Simulation summary

formula	space group	system	method	remark	result
SiO$_2$-covered Si$_3$N$_4$	-	Si atom (bonded to 3 N at 1.79 to 2.07 Å; 3.5 Å from the defect's centre; 6.2 Å into the amorphous Si3N4 from the other interface) at an N vacancy (charge -3; 4.6 Å into the amorphous Si3N4 from the interface) in a stack	PBEsol ΔSCF on HSE06 geometries	atoms' shifts narrowly missed their lab check; one small model of the interface; atoms move off their sites; the frozen core made Si's shifts 12% too large in test molecules; not converged with the cell's size	ΔBE(Si 2p) vs. the interior mean of defect-free amorphous Si$_3$N$_4$ -2.94 eV; Si 2p initial-state shift with respect to the average binding energy in the interior of the amorphous Si$_3$N$_4$ without the defect -2.74 eV
α-Al$_2$O$_3$	R$\bar{3}$c	$\mathrm{Rh_{Al}}$ center, charge +2, spin 1, about C1 symmetry, nucleus: Al with 6 O at 1.81 to 2.03 Å, 2.88 Å from the atom with the most spin	HSE	the isotropic part lacks core polarization	isotropic component of the aluminum-27 hyperfine interaction 4.47 MHz; ²⁷Al dipolar hyperfine coupling b (A$_∥$ = a$_{iso}$ + 2b) 1.11 MHz
amorphous In-Zn-O with In:Zn = 2:1	-	O atom (neighbours In at 2.08 Å (which has 4 O), In at 2.22 Å (6 O), In at 2.25 Å (6 O), In at 2.31 Å (5 O)), undefected host, quenched structure no. 8	LAK ΔSCF on r2SCAN geometries	not checked against measurements; a learned potential made the glass	O 1s core-level binding energy shift relative to the O average in the defect-free film 0.18 eV
adsorbate-free Cu(111)	-	N atom (bonded to 2 C and Ge; N-C 1.47 to 1.48 Å, N-Ge 1.89 Å) of intact adsorbed Ge(NMe2)4, 1.14 nm⁻² coverage	r2SCAN ΔSCF on r2SCAN+rVV10 geometries	its lab check passed, but had no case like this; the hole is probably overscreened in this small cell	N 1s core-level binding energy (CLBE, Fermi-level reference, aligned to one measured peak) 399.30 eV
bare GaAs(110)	-	N atom (in C2H6N; bonded to 2 C, and to Ga of the surface) of the adsorbed product of the step Ti(NMe2)4 → Ti(NMe2)3* + NMe2*, coverage 0.74 per nm²	HSE06 ΔSCF on r2SCAN+rVV10 geometries	its lab check passed, but had no case like this; the product may have lower forms	binding energy E$_b$ of the nitrogen 1s level with respect to the vacuum level of the surface without adsorbates (calibrated to one measured line) 402.21 eV
cassiterite (SnO$_2$)	-	$\mathrm{Sc_{Sn}}$ center, total magnetic moment 2 μB for q = +1 and 1 μB for q = 0	HISS	such barriers missed their lab check, and real ones can be far lower	E$_b$,n (classical, CC diagram, q = +1 before capture) 0.46 eV; non-radiative electron-capture barrier by Marcus theory, starting from charge state +1 0.48 eV; classical activation energy for hole capture at charge 0, from the CC diagram 0.04 eV; E$_b$ (Marcus), hole capture, q = 0 0.04 eV
Si-I	-	$\mathrm{Si_{i}}$–$\mathrm{As_{Si}}$ complex, total magnetic moment 0 μB for q = +1 and 1 μB for q = 0	HISS	it has rearranged away from the named sites; one vibration describes it poorly; such values missed their lab check	mean number of phonons emitted (Huang–Rhys factor) on relaxing in charge state +1 from the charge 0 geometry 22; accepting-mode phonon energy ħΩ for charge state +1, along the +1/0 configuration coordinate 13 meV; mean number of phonons emitted (Huang–Rhys factor) on relaxing in charge state 0 from the charge +1 geometry 29; accepting-mode phonon energy ħΩ for charge state 0, along the +1/0 configuration coordinate 15 meV; spectral width of the emission at T = 0 K (e⁻ capture, initial q = +1) 0.06 eV; PL FWHM (0 K, hole capture, initial charge 0) 0.07 eV
C	Fd$\bar{3}$m	$\mathrm{Mg_{C}}$–$\mathrm{Be_{C}}$ complex, minimum-energy configuration at every charge state	r²SCAN	-	V$_{rel}$ (q = 0) 10.6 Å3; slope of the defect formation energy versus biaxial strain in the (001) plane (tensile positive) for charge state 0 -532 meV/%; dE_f/dε for uniaxial stress ∥ [110] (ε > 0 in tension, q = 0, min. over orientations) -302 meV/%; strain derivative of the defect formation energy for uniaxial stress along [110] (tensile strain positive), charge state 0, maximum over defect orientations -223 meV/%